DFT results

When a single Sn adatom on monolayer MoSe2 is calculated with HSE06//r2SCAN+rVV10 (remark: the same calculation in r2SCAN+rVV10 missed its lab check on barriers), the adatom migration barrier for hopping in the most favorable direction is 0.172 eV.

When a single Bi adatom on diamond(111), with one H on each top C atom is calculated with rev-vdW-DF2 (remark: the same calculation in r2SCAN+rVV10 missed its lab check on barriers; a barrier under about 0.01 eV isn't resolved), the adatom migration barrier for hopping in the most favorable direction is 0.000 eV.

We ran rev-vdW-DF2 on a single Mo adatom on monolayer 1T-HfSe2 (remark: the same calculation in r2SCAN+rVV10 missed its lab check on barriers) and found that its adatom migration barrier for hopping in the most favorable direction is 0.987 eV.

When a single Sn adatom on the bare wurtzite ZnO(10$\bar{1}$0) surface is calculated with r2SCAN+rVV10 (remark: this method missed its lab check on barriers; the adatom is metastable, as it's lower once it enters or rearranges the surface; assumes that the spin changes freely along the path), the adatom migration barrier for hopping in the most favorable direction is 0.244 eV and the second-lowest directional hopping barrier for surface diffusion is 1.371 eV.

We ran DFT-PBEsol on a single W adatom on Al(111) with Ag in a quarter of its top layer (remark: not checked against measurements; the adatom is metastable, as it's lower once it enters or rearranges the surface; functionals disagree on its spin; the added element's arrangement is assumed) and found that its adatom migration barrier for hopping in the most favorable direction is 0.204 eV.

When a single B adatom on Rh(100) is calculated with RPBE (remark: the same calculation in r2SCAN+rVV10 missed its lab check on barriers; the saddle lies beneath the surface), the adatom migration barrier for hopping in the most favorable direction is 1.174 eV.

We ran RPBE on a single W adatom on Cu(100) with Ge in a quarter of its top layer (remark: not checked against measurements; the adatom is metastable, as it's lower once it enters or rearranges the surface; it may sink or react before it hops; functionals disagree on its spin; the added element's arrangement is assumed) and found that its adatom migration barrier for hopping in the most favorable direction is 0.607 eV and its surface exchange barrier is 0.075 eV.

We ran RPBE on a platinum adatom on tungsten (211) (remark: the same calculation in r2SCAN+rVV10 missed its lab check on barriers) and found that its adatom migration barrier for hopping in the most favorable direction is 0.376 eV.

We ran DFT-PBEsol on a rhenium adatom on platinum (111) (remark: the same calculation in r2SCAN+rVV10 missed its lab check on barriers) and found that its adatom migration barrier for hopping in the most favorable direction is 0.540 eV and its surface exchange barrier is 1.040 eV.

When a single H adatom on monolayer 1T-PtSe2 is calculated with rev-vdW-DF2 (remark: the same calculation in r2SCAN+rVV10 missed its lab check on barriers), the adatom migration barrier for hopping in the most favorable direction is 0.514 eV.

When a Co adatom on bare TaC(100) is calculated with rev-vdW-DF2 (remark: the same calculation in r2SCAN+rVV10 missed its lab check on barriers; functionals disagree on its spin), the adatom migration barrier for hopping in the most favorable direction is 0.099 eV.

When a single Fe adatom on bare CoSi2(111), ending in a Si-Co-Si trilayer is calculated with r2SCAN+rVV10 (remark: this method missed its lab check on barriers), the adatom migration barrier for hopping in the most favorable direction is 1.748 eV.

When one In adatom on unpassivated Si(100) with buckled Si–Si dimers in a p(2×2) arrangement is calculated with DFT-PBEsol (remark: the same calculation in r2SCAN+rVV10 missed its lab check on barriers; the search for paths was incomplete; a saddle lies slightly off the traced path), the adatom migration barrier for hopping in the most favorable direction is 0.267 eV and the second-lowest directional hopping barrier for surface diffusion is 0.407 eV.

When a Zr adatom on bare InP(110) is calculated with r2SCAN+rVV10 (remark: this method missed its lab check on barriers; the adatom is metastable, as it's lower once it enters or rearranges the surface; it may sink or react before it hops; it lies within the top layers, so is no ordinary adatom), the adatom migration barrier for hopping in the most favorable direction is 1.578 eV.

We ran r2SCAN+rVV10 on a Mg adatom on bare TiN(100) (remark: this method missed its lab check on barriers; the program warned about an electronic state) and found that its adatom migration barrier for hopping in the most favorable direction is 0.329 eV.

When a single F atom adsorbed on monolayer MoTe$_2$ is calculated with HSE06//r2SCAN+rVV10 (remark: the same calculation in r2SCAN+rVV10 missed its lab check on barriers), the adatom migration barrier for hopping in the most favorable direction is 0.329 eV.

We ran r2SCAN+rVV10 on a platinum adatom on iridium (110) (remark: this method missed its lab check on barriers; the program warned about an electronic state; the slab's magnetism may be an artefact) and found that its adatom migration barrier for hopping in the most favorable direction is 0.892 eV, its second-lowest directional hopping barrier for surface diffusion is 1.445 eV and its surface exchange barrier is 1.188 eV.

When one Zn atom adsorbed on a monolayer of h-BN is calculated with r2SCAN+rVV10 (remark: this method missed its lab check on barriers; a barrier under about 0.01 eV isn't resolved), the adatom migration barrier for hopping in the most favorable direction is 0.004 eV.

When a single Co adatom on Ta(110) with both in-plane lattice constants reduced by 3% is calculated with RPBE (remark: not checked against measurements; functionals disagree on its spin), the adatom migration barrier for hopping in the most favorable direction is 0.489 eV.

We ran RPBE on one Co atom adsorbed on two Re monolayers grown pseudomorphically on Ru(0001) (remark: not checked against measurements; the added element's arrangement is assumed) and found that its adatom migration barrier for hopping in the most favorable direction is 0.266 eV.

When a single Na atom adsorbed on monolayer WSe$_2$ is calculated with HSE06//r2SCAN+rVV10 (remark: the same calculation in r2SCAN+rVV10 missed its lab check on barriers), the adatom migration barrier for hopping in the most favorable direction is 0.061 eV.

We ran r2SCAN+rVV10 on an iron adatom on osmium (0001) (remark: this method missed its lab check on barriers) and found that its adatom migration barrier for hopping in the most favorable direction is 0.290 eV.

We ran rev-vdW-DF2 on a lone Mn adatom on biaxially stretched single-layer MoS$_2$ (3% tensile strain) (remark: the same calculation in r2SCAN+rVV10 missed its lab check on barriers; assumes that the spin changes freely along the path; functionals disagree on its spin) and found that its adatom migration barrier for hopping in the most favorable direction is 0.599 eV.

We ran HSE06//r2SCAN+rVV10 on an isolated N adatom on clean β-Si$_3$N$_4$(0001) (remark: the same calculation in r2SCAN+rVV10 missed its lab check on barriers; it may sink or react before it hops; the surface is metastable, as it has a lower form) and found that its adatom migration barrier for hopping in the most favorable direction is 2.460 eV.

When a single W adatom on bare WC(0001), ending in W is calculated with r2SCAN+rVV10 (remark: this method missed its lab check on barriers), the adatom migration barrier for hopping in the most favorable direction is 0.495 eV.

We ran r2SCAN+rVV10 on a gold adatom on zinc (0001) (remark: this method missed its lab check on barriers) and found that its adatom migration barrier for hopping in the most favorable direction is 0.118 eV and its surface exchange barrier is 0.696 eV.

We ran r2SCAN+rVV10 on an aluminum adatom on hafnium (0001) (remark: this method missed its lab check on barriers; the slab's magnetism may be an artefact) and found that its adatom migration barrier for hopping in the most favorable direction is 0.238 eV.

We ran HSE06//r2SCAN+rVV10 on a single Zn adatom on monolayer 1T-SnS2 (remark: the same calculation in r2SCAN+rVV10 missed its lab check on barriers) and found that its adatom migration barrier for hopping in the most favorable direction is 1.066 eV.

When a zirconium adatom on nickel (100) is calculated with RPBE (remark: the same calculation in r2SCAN+rVV10 missed its lab check on barriers; the adatom is metastable, as it's lower once it enters or rearranges the surface), the adatom migration barrier for hopping in the most favorable direction is 0.562 eV and the surface exchange barrier is 0.976 eV.

We ran r2SCAN+rVV10 on an oxygen adatom on gold (100) (remark: this method missed its lab check on barriers) and found that its adatom migration barrier for hopping in the most favorable direction is 0.065 eV.

When an individual V atom on the (100) surface of Fe is calculated with RPBE (remark: the same calculation in r2SCAN+rVV10 missed its lab check on barriers; a lower route may have been missed; functionals disagree on its spin), the adatom migration barrier for hopping in the most favorable direction is 0.382 eV.

When a single Cr adatom on monolayer 1T-PtS2 is calculated with HSE06//r2SCAN+rVV10 (remark: the same calculation in r2SCAN+rVV10 missed its lab check on barriers), the adatom migration barrier for hopping in the most favorable direction is 0.188 eV.